First-principles data

Within PET-OMat-S (machine-learned potential), Co2 Pb3 Sn1 (Fmm2, No. 42) (remark: doubtful: the cell and its end members may not have kept one structure) is found to have an energy of mixing ΔE_mix (reference states: CoSn2 and CoPb2, both in space group I4/mcm) of 23.23 meV/atom. Within DFT-PBEsol, Co1 Pb1 Sn1 (Ima2, No. 46) (remark: doubtful: the cell and its end members may not have kept one structure) is found to have an energy of mixing ΔE_mix (reference states: CoSn2 and CoPb2, both in space group I4/mcm) of 23.00 meV/atom.